{"formula": "fluorite cerium dioxide", "case": "Mg(Ce) center", "xc": "HSE", "remark": "r2SCAN misplaces the host's 4f levels; the host's gap may be too narrow", "(1+/0) donor level above the valence band [eV]": 1.40, "(1+/0) donor level below the conduction band [eV]": 2.23, "(0/2-) transition level above the valence band [eV]": 1.73, "(0/2-) transition level below the conduction band [eV]": 1.90}